Computed values

Within ωB97M-V//PBE0-D3(BJ), the gas-phase reaction GeH3Me → GeH2 + CH4 (remark: not checked against measurements) is found to have a ΔH<sub>rxn</sub> at 298 K of 124.4 kJ/mol, a reaction Gibbs free energy at 298 K and 1 bar of 83 kJ/mol, a reaction Gibbs free energy at 500 K and 1 bar of 56 kJ/mol and a reaction Gibbs free energy at 700 K and 1 bar of 29 kJ/mol.

Within r2SCAN-D4//PBE0-D3(BJ), the gas-phase reaction Sn(OMe)4 + H2O → Sn(OH)(OMe)3 + MeOH (remark: not checked against measurements) is found to have a ΔH<sub>rxn</sub> at 298 K of -2.0 kJ/mol.

the gas-phase reaction Ni(dmap)2 → NiH(dmap) + CH3N(CH3)CH2C(CH3)O (dmap: 1-dimethylamino-2-propoxide) was studied in rev-vdW-DF2//PBE0-D3(BJ) (remark: not checked against measurements; a ground state's spin is unsure), where its Δ<sub>r</sub>H(298 K) equals 257.9 kJ/mol.

Within r2SCAN-D4//PBE0-D3(BJ), the gas-phase reaction SiCl3CH3 → SiCl2CH3 + Cl (remark: not checked against measurements) is found to have a Δ<sub>r</sub>H(298 K) of 455.7 kJ/mol.